{"formula": "PbK", "sg": "P4/mmm", "xc": "MACE-MPA-0 (machine-learned potential)", "remark": "doubtful: the cell and its end members may not have kept one structure", "energy of mixing from K and Pb in the Fm-3m structure [meV/atom]": -33.46}